First-principles data

Within HSE06, the complex formed by indium-site gallium and indium-site molybdenum in bixbyite In$_2$O$_3$ (charge +1, spin 1, on the In site with 6 O at a mean 2.18 Å and the In site with 6 O at a mean 2.19 Å, about C1 symmetry, nucleus: In with 6 O at 2.13 to 2.27 Å, 3.33 Å from the atom with the most spin) is found to have a ¹¹⁵In nuclear quadrupole coupling constant of -121 MHz, a quadrupolar asymmetry parameter η$_Q$ of 0.81, a net unpaired spin inside the atomic Voronoi polyhedron of 0.007 electrons, a net s-electron spin within the atom's projector augmented-wave sphere of 0.006 electrons and a p contribution to the site's PAW-sphere spin magnetisation of 0.002 electrons.